First-principles data

## amorphous HfAl2O5, reaction Al-O + H2 → Al-H + H-O of one molecule with one Al-O bond, at one 1.66 Å bond picked for a low transition state, with the attacked Al bonded to 4 O, and the leaving O to 2 Al at an angle of 139° to the bond, in the product
r2SCAN+rVV10 results
remark: a learned potential made the glass; other bonds change too; the attacked bond doesn't fully break
internuclear distance r between the attacked aluminum and the leaving oxygen: 1.78 Å
distance from the molecule-derived attacking H to the attacked Al site: 1.88 Å
distance between the attacking H of the molecule and the transferred H: 2.29 Å
distance d(O–H) between the leaving and transferred atoms: 1.02 Å

## amorphous-phase Zr2Al2O7, reaction Al-O + HCl → Al-Cl + H-O of one molecule with one Al-O bond, one low-TS site: 1.74 Å Al–O bond, target Al with 4 O nearest neighbours, departing O with 2 Al and 1 Zr nearest neighbours at angles of 115° and 129° to the bond, after reaction (product)
r2SCAN+rVV10 results
remark: a learned potential made the glass; other bonds change too; the molecule splits at another bond first; the attacked bond doesn't fully break
internuclear distance r between the attacked aluminum and the leaving oxygen: 1.87 Å
internuclear distance r between the attacked aluminum and the chlorine of the attacking molecule: 2.41 Å
Cl(molecule)–H(transferred) distance: 2.41 Å
distance d(O–H) between the leaving and transferred atoms: 1.00 Å